At the r²SCAN+SOC level, Ti2Au2C [R-3m] shows a calculated VBM–CBM gap of 0.00 eV.